Calculated properties

1. α-cristobalite SiO2(101) with 4.9 single silanols per nm², band of the bend of OH bonded to Si (mixed with the bend of CH bonded to two C and Hf; Si-O stretch of OH bonded to Si; the lower in wavenumber of 2 such; one mode per cell) at the reacting site before the step O-Hf(C5H5)2Cl* + H2O → O-Hf(C5H5)2(OH)* + HCl (earlier: HfCp2Cl2 binds at O-H and loses Cl as HCl), 1.6 nm² cell: r2SCAN+rVV10 (remark: not checked against measurements) per-cell infrared absorption intensity for light polarized normal to the surface 19 km/mol
2. m-hafnium dioxide, Ba_Hf-Nb_Hf pair, charge -2, spin 1/2, about C1 symmetry, nucleus: O with 1 Nb at 2.06 Å and 2 Hf at 2.07 to 2.13 Å, 2.06 Å from the atom with the most spin: r2SCAN on HSE06 geometries C_Q(¹⁷O) 1.84 MHz, ∫(ρ↑ − ρ↓) dV over the atom's Voronoi cell 0.034 electrons
3. α-Al2O3 (R-3c), Hf on Al's site next to a vacancy of Al, charge 0, spin 1, about C1 symmetry, nucleus: O with 4 Al at 1.85 to 2.10 Å, 5.55 Å from the atom with the most spin: HSE p-projected spin magnetization within the atom's PAW sphere 0.124 electrons
4. otherwise clean Si(111)2×2 with adatoms, reaction F* + H* → HF(g) (recombinative desorption) at an adatom and the nearest rest atom (Si-F and Si-H), 1.54 nm² slab cell: r2SCAN+rVV10 ZPVE correction to the activation barrier -0.12 eV, difference in zero-point energy between the separated products and the reactant state (products minus reactant) -0.05 eV